Calculated properties

- Pb₃S₂Se₂Zn (Cm): DFT-r2SCAN volume 31.7 Å3/atom
- CGe₂NbSi₂ (Imm2): DFT-PBE enthalpy of formation 0.27 eV atom⁻¹